Simulation summary

When a Zn atom (bonded to 4 O; 3.42 Å from the defect) at an O vacancy holding one H (charge +1; as H on metal; the missing O was bonded to 2 In, 1 Ga and 1 Zn; nearest metals Ga at 2.0 Å, In at 2.3 Å, Zn at 2.3 Å, In at 2.4 Å and Zn at 3.3 Å) in amorphous InGaZnO4 is calculated with r2SCAN (remark: such values missed their lab check; a learned potential made the glass), the zinc-67 quadrupolar coupling C_Q is 20.2 MHz and the quadrupolar asymmetry is 0.50.

When a Zn atom (bonded to 4 O at 1.96 to 2.10 Å) in a-InGaZnO (In:Ga:Zn = 5:1:6) (pristine structure from quench run 4) is calculated with LAK on r2SCAN geometries (remark: such values missed their lab check; a learned potential made the glass), the zinc-67 quadrupolar coupling C_Q is 17.0 MHz.

When a Zn atom (bonded to 4 O at 1.90 to 2.04 Å) (the higher in coupling of 2 such) in amorphous In-Zn-O with In:Zn = 1:3 (pristine structure from quench run 2) is calculated with HSE06 on r2SCAN geometries (remark: such values missed their lab check; a learned potential made the glass), the zinc-67 quadrupolar coupling C_Q is 18.8 MHz.

We ran r2SCAN on a Zn atom (bonded to 4 O; 3.60 Å from the defect) (the higher in coupling of 2 such) at an O vacancy (charge +2; the missing O was bonded to 2 In and 1 Zn; nearest metals In at 2.2 Å, In at 2.5 Å, Zn at 2.7 Å, Ga at 3.4 Å and Ga at 3.5 Å) in a-InGaZnO (In:Ga:Zn = 1:3:2) (remark: such values missed their lab check; a learned potential made the glass; includes a lasting rearrangement of the glass) and found that its zinc-67 quadrupolar coupling C_Q is 28.2 MHz and its quadrupolar asymmetry is 0.84.

When a Zn atom (bonded to 4 O at 1.93 to 2.06 Å) in amorphous In-Ga-Zn oxide (In:Ga:Zn = 1:1:4) (defect-free, quenched sample 4) is calculated with r2SCAN with semicore states (remark: such values missed their lab check; a learned potential made the glass), the zinc-67 quadrupolar coupling C_Q is -20.8 MHz.

We ran r2SCAN on a Zn atom (bonded to 4 O at 1.97 to 2.04 Å) (the lower in coupling of 2 such) in amorphous In-Zn-O with In:Zn = 1:2 (pristine structure from quench run 2) (remark: such values missed their lab check; a learned potential made the glass) and found that its zinc-67 quadrupolar coupling C_Q is -10.5 MHz and its quadrupolar asymmetry is 0.71.

When a Zn atom (bonded to 5 O; to 3 O without the defect; 3.44 Å from the defect) at interstitial H (charge -1; as a hydroxyl; nearest metals Ga at 2.5 Å, In at 2.8 Å, Zn at 2.8 Å, Zn at 3.2 Å and Ga at 3.3 Å) in a-InGaZnO (In:Ga:Zn = 3:1:2) is calculated with HSE06 on r2SCAN geometries (remark: such values missed their lab check; a learned potential made the glass; it may ionize in a larger cell; metals trap two of the electrons, and in HSE06 such forms are almost never as stable as charge +1), the zinc-67 quadrupolar coupling C_Q is 28.6 MHz.

We ran LAK on r2SCAN geometries on a Zn atom (bonded to 4 O; 2.67 Å from the defect) at interstitial H (charge +1; as a hydroxyl; nearest metals Zn at 2.4 Å, Zn at 2.6 Å, Zn at 2.6 Å, Zn at 2.6 Å and Zn at 2.7 Å) in amorphous Ga-Zn oxide (Ga:Zn = 1:5) (remark: such values missed their lab check; a learned potential made the glass) and found that its zinc-67 quadrupolar coupling C_Q is -28.2 MHz.